Simulation summary

## 4-atom Mn cluster on CH₃-covered Si(111) with full coverage of one CH₃ on each top-layer Si atom, most stable structure that is 3D or stands on the surface
r2SCAN+rVV10 results
minimum Mn–Mn distance within the cluster: 2.73 angstrom
shortest distance to a surface H atom: 3.08 angstrom
Bader net charge on the supported cluster (positive = electron-deficient): 0.09 e
Σm_Hirshfeld over the cluster atoms (spin only): 19.7 Bohr magnetons
energy to detach the cluster from the support with its shape held frozen (positive if bound): 0.38 eV

## Mn_2 on F-terminated TiN(111), F filling every site of the next N layer, most stable structure that is 3D or stands on the surface
r2SCAN+rVV10 results
remark: its magnetic state differs between methods; an idealized termination
minimum Mn–Mn distance within the cluster: 2.85 angstrom
shortest distance to a surface F atom: 2.28 angstrom
Bader net charge on the supported cluster (positive = electron-deficient): 0.81 e
Σm_Hirshfeld over the cluster atoms (spin only): 10.6 Bohr magnetons
energy to detach the cluster from the support with its shape held frozen (positive if bound): 0.73 eV